{"compound": "La2Ir2Zn3", "space_group": "C2/m", "method": "r²SCAN", "reflectivity at 450 nm [%]": 48, "reflectivity at 550 nm [%]": 50, "reflectivity at 633 nm [%]": 51, "reflectivity at 650 nm [%]": 51}
{"compound": "CaNbSi2O7", "space_group": "C2", "method": "r²SCAN", "valence-band effective DOS at 300 K [cm⁻³]": 1.2e+21}
{"compound": "triclinic C21H14BrFO2S", "space_group": "#2", "method": "r2SCAN+rVV10", "effective mass mn* for electrons 16° away from [11−1] [m0]": 14, "effective mass mn* for electrons 7° away from [111] [m0]": 32}
{"compound": "trigonal rubidium potassium zinc fluoride (Rb3KZn2F9)", "space_group": "#164", "method": "r²SCAN", "magnitude of the Zn quadrupole coupling constant [MHz]": 3.28, "highest pure quadrupole resonance frequency of zinc [MHz]": 0.985}